{"formula": "ordered Ge0.5Si0.5O2", "sg": "No. 14", "case": "on the lattice of SnSiO4", "xc": "r²SCAN", "mean electron effective mass [electron masses]": 0.19}